DFT results

| Formula | System | Method | Remark | Result |
|---|---|---|---|---|
| alpha-cristobalite SiO2 (101) surface carrying 4.9 × 10¹⁴ single silanols/cm² | band of the O-Si stretch of SiH3 bonded to O (mixed with the Si-O stretch of O bonded to Hf and Si; symmetric Hf-O stretch of O bonded to Hf and Si; one mode per cell) at the reacting site after the step Hf-O-H* + SiH3(NiPr2) → Hf-O-SiH3* + HNiPr2 (earlier: HfCl4 binds at O-H and loses Cl as HCl, then H2O replaces the grafted group's Cl with OH, releasing HCl (three times)), 1.6 nm² per periodic cell | DFT-PBEsol | such values missed their lab check in r2SCAN+rVV10; the product may have lower forms | harmonic wavenumber 1049 cm-1 |
| hydroxylated m-ZrO2(-111) with 2.3 terminal OH, 2.3 bridging OH and 2.3 adsorbed H2O per nm² | band of the Zr-O stretch of OH bonded to Zr (3 modes per cell), 1.3 nm² per periodic cell | r2SCAN+rVV10 | such values missed their lab check in r2SCAN+rVV10; less sure, as it couples to atoms that were held | harmonic wavenumber (intensity-weighted mean) 481 cm-1; harmonic wavenumber with D in place of H 458 cm-1 |